First-principles data

With HSE06, we obtain for a (112̄0)-oriented surface of AuCaAs (P6₃mc) (thickness t = 11.0 Å) an electron affinity χ of 3.1 eV. Calculations on a (010)-oriented surface of ordered Cd₀.₅Zn₀.₅S (Cm) (thickness t = 5.9 Å) with PBEsol yield an E_surf of 0.5 J/m².